DFT results

Nb2CN (space group P4/mmm, No. 123) was studied in PET-OMat-S (machine-learned potential), where its energy relative to the R-3m order equals 52.05 meV/atom.